First-principles data

CuAl2 (copper dialuminide) [I4/mcm, No. 140], argon atoms randomly occupying aluminum lattice sites, 2.9 per 100 lattice sites, or 4% of the Al sites by DFT-PBEsol (remark: many defects may have changed form on relaxing) → smallest nearest-neighbour separation between argon atoms 2.88 angstrom, minimum Ar–Cu nearest-neighbor distance 2.68 angstrom, minimum Ar–Al nearest-neighbor distance 2.63 angstrom, smallest nearest-neighbour separation between copper atoms 2.38 angstrom, minimum Cu–Al nearest-neighbor distance 2.40 angstrom, smallest nearest-neighbour separation between aluminum atoms 2.60 angstrom